Calculated properties

Task: estimate the DFT (PBEsol) result for Ra₄SrO₅ [I4/m].
Answer: cell volume per atom 22 Å³ per atom

Q: What does DFT (PBEsol) give for Ru₃AgNi₂ [P3m1]?
A: The elastic stiffness coefficient c13 is 136.4 GPa, the elastic stiffness coefficient c33 is 386.3 GPa, the elastic stiffness coefficient c44 is 67.33 GPa, the maximum spin magnetic moment on a single atom is 0.413 μB, the Poisson's ratio νH in the Hill approximation is 0.312 and the vL (polycrystal) is 5.779 km s⁻¹.

Q: What does PET-OMat-S (machine-learned potential) give for hollandite TiO2 [I4/m]?
A: The average lattice thermal conductivity at 300 K is 4.443 W m-1 K-1, the lattice thermal conductivity perpendicular to the c axis at 300 K is 3.300 W m-1 K-1, the c-axis component of the lattice thermal conductivity tensor at 300 K is 6.728 W m-1 K-1 and the average lattice thermal conductivity of the isotopically pure crystal at 300 K is 4.451 W m-1 K-1.
As measured, TiO2 (phase not stated) has a thermal conductivity of 8.4 W/(m K) (300 K, not direction-resolved) and a thermal conductivity of 13 W/(m K) (along c, 273 K). As measured, TiO2 (tetragonal) has a thermal conductivity of 8.4 W/(m K) (single crystal, in the basal plane, 298 K).

Q: What does PET-OMat-S (machine-learned potential) give for BaMgAg₂ [R3̄m]?
A: The elastic stiffness coefficient c44 is 11.35 GPa, the Poisson's ratio νH in the Hill approximation is 0.312, the vL (polycrystal) is 3.106 km s⁻¹, the transverse elastic wave velocity in the polycrystal is 1.622 km s⁻¹ and the Debye temperature derived from elastic moduli is 175.8 K.

Task: estimate the PET-OMAD-S (machine-learned potential) result for Y₂PtCu [Amm2].
Answer: Voigt–Reuss–Hill shear modulus 26.33 GPa, polycrystalline Young's modulus (Hill) 71.72 GPa, Poisson's ratio νH in the Hill approximation 0.362, vL (polycrystal) 3.769 km s⁻¹, transverse elastic wave velocity in the polycrystal 1.753 km s⁻¹ and Debye temperature derived from elastic moduli 212.6 K

Q: What does hybrid DFT (HSE06) give for In₄P₃Sb [P3m1]?
A: The formation enthalpy is -0.3 eV atom⁻¹.

Task: estimate the DFT (r2SCAN) result for Lu₂N [R3̄m] (remark: without LO-TO splitting).
Answer: highest Γ-point phonon frequency 411 cm-1

Task: estimate the TASK result for Mg2ZnO3 [Pmmm].
Answer: calculated electronic band gap 4.2 eV